First-principles data

| formula | system | functional | Cl-H bond length in the molecule [Å] | largest atomic shift in the 2D host lattice [Å] | net spin magnetic moment μs [μB] |
|---|---|---|---|---|---|
| one HCl molecule on free-standing graphene with a six-atom hole (one ring) whose 6 rim atoms are replaced by N | in its physisorption well | r2SCAN+rVV10 | 1.294 | 0.02 | 0.00 |